Computed values

With PBEsol on HSE06 geometries, we obtain for the Oᵢ defect in AlN (charge -1, spin 1/2, about Cs symmetry, nucleus: Al with 5 N at 1.92 to 2.05 Å, 2.05 Å from the atom with the most spin) (remark: this charge is never the stable one) a ²⁷Al CQ of 1.53 MHz and a ∫(ρ↑ − ρ↓) dV over the atom's Voronoi cell of 0.020 electrons.